First-principles data

| crystal | theory | remark | low-frequency dielectric constant |
|---|---|---|---|
| Hf-Al-Ta-O glass (cation ratio Hf:Al:Ta = 67:21:12) | r2SCAN | a learned potential made the glass | 18.2 |
| Al-Hf-Ta-O glass (cation ratio Al:Hf:Ta = 50:37:13) | r2SCAN | a learned potential made the glass | 13.4 |
| tin-antimony-selenium glass (8 at.% Sn, 26 at.% Sb and 66 at.% Se) | r2SCAN | a learned potential made the glass | 26.8 |
| amorphous As30Sb20S26Se24 | r2SCAN | a learned potential made the glass | 16.6 |
| amorphous Sb31Se57S6Te6 | r2SCAN | a learned potential made the glass | 24.2 |
| Zn-In-Ga-Sn-O glass (cation ratio Zn:In:Ga:Sn = 70:13:10:7) | r2SCAN | a learned potential made the glass | 13.0 |
| Ge$_{3}$Sb$_{2}$Te$_{5}$ glass | r2SCAN | a learned potential made the glass | 40.2 |
| Ba/La-doped SiO$_{2}$ glass (16 cation % Ba and 7 cation % La) | r2SCAN | a learned potential made the glass | 6.75 |